Calculated properties

Within transition-state theory on r2SCAN+rVV10, the reaction HfCp2Cl2 → C10H9Cl2Hf* + H* (by C-H scission; HfCp2Cl2 = dichlorobis(cyclopentadienyl)hafnium) at a full inhibitor layer of bis(dimethylamino)dimethylsilane (bound by SiMe2(NMe2)2 → SiC4H12N* + C2H6N*; 1.3 per nm²) on W(110) (clean surface) (in-plane cell area 1.48 nm², pressure of the gas 10 Pa) (remark: not checked against measurements; the inhibitors move aside, over an unknown barrier; with estimated vibrations) is found to have a Arrhenius activation energy of the reaction from the adsorbed state (250 °C) of 1.23 eV, a log10 of the prefactor of the reaction from the adsorbed state in s⁻¹ (250 °C) of 12.0, a log10 of the rate constant of the reaction from the adsorbed state in s⁻¹ (250 °C) of 0.1, a log10 of the reverse rate constant in s⁻¹ (250 °C) of 1.6 and a log10 of the reaction probability per collision (250 °C) of -14.2.
Mode I cleavage on (100) in cubic C in Fd3̄m (interlayer spacing 0.89 Å at the cleavage plane, 2.52 Å × 5.03 Å reconstruction cell) was studied in HSE06 on r2SCAN geometries (remark: not checked against measurements; may be of another magnetic state), where its relaxed work of separation (both faces together, for the lowest structure found in r2SCAN) equals 10.53 J/m².
Within r2SCAN on HSE06 geometries, Pt on Si's site next to interstitial H in diamond cubic Si in Fd-3m (charge 0, spin 1/2, about Cs symmetry, nucleus: Si with 4 Si at 2.36 to 2.38 Å, 3.89 Å from the atom with the most spin, mean of 2 alike) is found to have a net spin on the atom (in its Voronoi cell) of 0.021 electrons.
B substituting for one Mo atom at a depth of 2.1 Å in Mo(110) was studied in BEEF-vdW on rescaled rev-vdW-DF2 geometries (remark: the same calculation in rev-vdW-DF2 missed its lab check on pure metals), where its substitution energy (B taken from gaseous BH3 minus 3/2 H2, Mo returned to solid Mo) equals 0.88 eV and its segregation energy (from the like site 4.4 Å deep, negative if this site is favored) equals -0.15 eV.
Al-terminated CsCl-type NiAl(100) with 6.9 N atoms per nm², deposited at random and annealed (averaged over 2 configurations, surface cell area 131 Å²) was studied in PBEsol + Boltzmann transport (remark: the same calculation in r2SCAN missed its lab check on pure metals), where its diffuseness 1 - p of electron scattering (share of drift momentum lost, 0 if specular) equals 0.797 and its added resistivity times thickness per surface of a thick film equals 9.14 μΩ cm nm.
an adlayer of EtCp on Ni/Si-terminated NiSi(010) (axes b < a < c) (in-plane cell area 1.16 nm²) was studied in rev-vdW-DF2, where its work function (3.5 per nm²) equals 3.75 eV, its mean Bader charge per adsorbate (3.5 per nm²) equals -1.31 e, its work function (4.3 per nm²) equals 3.63 eV and its mean Bader charge per adsorbate (4.3 per nm²) equals -0.99 e.
Within r2SCAN+rVV10, tricarbonyl(1,3-cyclohexadiene)ruthenium adsorbed on a full inhibitor layer of butanethiol (bound by BuSH → C4H9S* + ½ H2; 5.7 per nm²), less one molecule per cell, on Ru(0001) (clean surface) (A = 1.57 nm² per cell) is found to have a shortest distance from the molecule's H to an inhibitor's H of 2.27 Å, a height of the precursor's Ru above the undisturbed layer's top heavy atom of 1.7 Å and a net Bader charge of the adsorbed molecule of -0.01 e.
Within PBEsol, the [010] step on the (100) surface of cubic Ir in Fm3̄m (unreconstructed monatomic step, vicinal (701) surface, terrace width 13.4 Å, Ir atom with coordination number 9 (cutoff 3.25 Å)) is found to have an outward displacement from the bulk site (normal to the vicinal surface) of -0.02 Å, a mean change in its bond lengths from the bulk of -1.0 % and a centre of its occupied d states (relative to the Fermi level) of -3.21 eV.
Within HSE06, the molecular N₂ interstitial defect in amorphous GaZnO (Ga/Zn = 1/1) (next to a void, where at charge 0 it settles as molecular N₂, both N atoms lacking metal bonds, Fermi level at the bottom of the conduction band, N₂ gas as the reference state) (remark: a learned potential made the glass; not checked against measurements; without dispersion; one site in one model) is found to have a formation energy (charge 0) of 1.04 eV.
The band of the symmetric C-H stretch of CH3 bonded to N (6 modes per cell) at the reacting site after the step O-H* + Hf(NMe2)4 → O-Hf(NMe2)3* + HNMe2 on dimerized Ge(100)-(2×1) slab with one Ge–OH and one Ge–H bond per dimer (all Ge–OH on the same side of the row) (in-plane cell area of 1.3 nm²) was studied in PBEsol (remark: the product may have lower forms), where its harmonic wavenumber (intensity-weighted mean) equals 2864 cm-1.
An ordered monolayer of the carboxylic acid C3H6O2 (R-COOH → RCOO* + H*, R = ethyl, H* on a surface anion) on bare α-Al2O3(0001) (2.56 molecules per nm², 1 per cell) was studied in BEEF-vdW on rev-vdW-DF2 geometries (remark: this kind of calculation missed its lab check; such changes were mostly too negative), where its change in work function on coating (the step in the vacuum level, with no band bending) equals -0.40 eV.
Within RPBE//rev-vdW-DF2, O₂* → 2 O* on Co/Si-terminated CoSi₂(110) (remark: it probably has a faster way to split) is found to have an activation barrier from the adsorbed reactant of 0.05 eV and an energy of the transition state relative to the gas-phase reactant of -2.35 eV.